Task: estimate the DFT (LDA) result for an antiparallel bilayer of GaSe-type AlS on GaS midway between AbbA BaaB and AbbA CbbC stacking (sites lettered from the bottom, anions in capitals, strained to a common lattice) (remark: not checked against measurements).
Answer: E − E(AbbA BaaB) 13.54 meV per unit cell, vertical distance between the nearest atomic planes of adjacent layers 3.188 angstrom and potential step (top vacuum minus bottom vacuum) 32.2 mV